According to MACE-MPA-0 (machine-learned potential), SrAu$_2$Sn$_2$ (I4/mmm) has a Voigt–Reuss–Hill shear modulus of 13.75 GPa, a polycrystalline Young's modulus (Hill) of 38.07 GPa, a C11 of 66.86 GPa, a C12 of 44.50 GPa, a C13 of 50.11 GPa and a C33 of 73.03 GPa.

At the PET-OMat-S (machine-learned potential) level, CaPbSe$_2$ (R$\bar{3}$m) shows a Voigt–Reuss–Hill shear modulus of 28.65 GPa, a polycrystalline Young's modulus (Hill) of 71.67 GPa, a C11 of 80.26 GPa, a C12 of 25.64 GPa, a C13 of 34.66 GPa and a C33 of 81.31 GPa.

According to PET-MAD-S 1.6+D3(BJ) (machine-learned potential), CsLiMgTe$_2$ (I$\bar{4}$m2) has a Voigt–Reuss–Hill shear modulus of 14.05 GPa, a polycrystalline Young's modulus (Hill) of 34.44 GPa, a C11 of 46.45 GPa, a C12 of 7.50 GPa, a C13 of 11.65 GPa and a C33 of 34.41 GPa.

At the PET-MAD-S 1.6 (machine-learned potential) level, MgIrZn2 (I4/mmm) shows a Voigt–Reuss–Hill shear modulus of 59.15 GPa, a polycrystalline Young's modulus (Hill) of 153.3 GPa, a C11 of 169.3 GPa, a C12 of 98.22 GPa, a C13 of 104.8 GPa and a C33 of 171.3 GPa.